Simulation summary

Pt7Cu (Fm-3m), Mg atom occupying a Cu lattice site (MgCu), 1 in 4
functional: r2SCAN meta-GGA
lattice constant a: 7.820 Å
mean distance from the doped site to its 12 nearest neighbours: 2.781 Å
change in volume per atom: 0.552 %

famatinite-type Cu3AsSe4, Cd atom occupying an As lattice site (CdAs), 1 in 4
functional: r2SCAN meta-GGA
substitution energy: -0.7 eV

Ti4Mo (P-1), neutral Ti on the Mo site (TiMo), 30-atom cell, Ti-rich
functional: r2SCAN+SOC
remark: doubtful: it includes the strain energy of another functional's geometry
formation energy: 0.3 eV

trirutile ZnTa2O6, Ni atom occupying a Zn lattice site (NiZn), 1 in 4
functional: vdW-DF-C09
net spin moment of the cell: 2 μB
largest spin moment on one atom: 1.557 μB

SrLaAgSSe2 (Cmcm), As atom occupying a Se lattice site (AsSe), 1 in 12
functional: r2SCAN+rVV10
calculated gap between filled and empty levels: 0.000 eV

Rb4Hg2O (C2/m), (110) face, 12.3 Å film
functional: HSE06 hybrid DFT
work function: 1.9 eV

211 MAX phase V2AlC, Ir atom occupying a vanadium lattice site (Ir(V)), 1 in 16
functional: optPBE-vdW
density of states within about 0.4 eV of the Fermi level: 0.607 states/eV per atom

Sn2GeSi (I-42d), (110) face, 6.4 Å film, hydrogen-capped
functional: r2SCAN meta-GGA
ionization energy: 4.8 eV

CaYPd6 (P4/mmm), neutral Y-site vacancy (VY), 32-atom cell
functional: HSE06 hybrid DFT
density of states within about 0.4 eV of the Fermi level: 0.463 states/eV per atom

TiAl2 (Cmmm), Ag substituting for Ti, 12.5% Ag
functional: HSE12s
density of states within about 0.4 eV of the Fermi level: 0.331 states/eV per atom

Mg3YSc3, (0001) film, about 13 Å thick (on the ordered crystal's own axes)
functional: DFT (PBEsol)
lattice constant a: 8.665 Å
mean distance to the nearest neighbour: 3.155 Å
height between the outermost atoms: 10.70 Å

MgZnTe2 (Pmn21)
functional: PET-MAD-S 1.6 (machine-learned potential)
shear modulus (Hill average): 17.25 GPa
Young's modulus (Hill average): 45.28 GPa
Poisson's ratio (Hill average): 0.312
longitudinal speed of sound in a polycrystal: 3.701 km/s
transverse speed of sound in a polycrystal: 1.933 km/s
elastic Debye temperature: 204.9 K